First-principles data

With r2SCAN, we obtain for a Bi substitutional neighboring a F interstitial in c-silicon (in the q = 0 charge state) (remark: such values missed their lab check; one k-point can split like atoms by about 0.3 eV; the frozen core may make Si's shifts 10 to 20% too large) an initial-state Si 2p binding-energy shift from the perfect crystal (one atom 0.5 Å from the defect's centre) of 0.53 eV, an initial-state Si 2p binding-energy shift from the perfect crystal (mean over 3 atoms 2.5 Å from the defect's centre) of -0.18 eV, an initial-state Si 2p binding-energy shift from the perfect crystal (mean over 3 atoms 3.9 Å from the defect's centre) of -0.08 eV, an initial-state Si 2p binding-energy shift from the perfect crystal (mean over 3 atoms 4.1 Å from the defect's centre) of 0.20 eV, an initial-state Si 2p binding-energy shift from the perfect crystal (mean over 3 atoms 4.5 Å from the defect's centre) of -0.10 eV and an initial-state Si 2p binding-energy shift from the perfect crystal (one atom 4.6 Å from the defect's centre) of 0.05 eV. With r2SCAN, we obtain for Au substituting for Si in α-quartz silica (in the q = -3 charge state) (remark: such values missed their lab check; the frozen core may make Si's shifts 10 to 20% too large) an initial-state Si 2p binding-energy shift from the perfect crystal (one atom 2.6 Å from the defect's centre) of -3.10 eV, an initial-state Si 2p binding-energy shift from the perfect crystal (one atom 3.0 Å from the defect's centre) of -3.13 eV, an initial-state Si 2p binding-energy shift from the perfect crystal (one atom 3.3 Å from the defect's centre) of -3.57 eV, an initial-state Si 2p binding-energy shift from the perfect crystal (one atom 3.7 Å from the defect's centre, the lower in value of 2 sorts there) of -3.76 eV, an initial-state Si 2p binding-energy shift from the perfect crystal (one atom 3.7 Å from the defect's centre, the higher in value of 2 sorts there) of -2.06 eV and an initial-state Si 2p binding-energy shift from the perfect crystal (one atom 3.8 Å from the defect's centre) of -1.88 eV. With r2SCAN, we obtain for F substituting for C neighboring a F interstitial in 4H-silicon carbide (4H, q = 0, C site (4 × Si at 1.89 Å)) (remark: such values missed their lab check; the frozen core may make Si's shifts 10 to 20% too large) an initial-state Si 2p binding-energy shift from the perfect crystal (mean over 2 atoms 2.2 Å from the defect's centre, the 3rd highest in value of 3 sorts there) of 0.59 eV, an initial-state Si 2p binding-energy shift from the perfect crystal (one atom 2.2 Å from the defect's centre, the 2nd highest in value of 3 sorts there) of 0.65 eV, an initial-state Si 2p binding-energy shift from the perfect crystal (one atom 2.2 Å from the defect's centre, the highest in value of 3 sorts there) of 0.81 eV, an initial-state Si 2p binding-energy shift from the perfect crystal (one atom 3.2 Å from the defect's centre) of 0.24 eV and an initial-state Si 2p binding-energy shift from the perfect crystal (one atom 3.6 Å from the defect's centre) of 0.08 eV.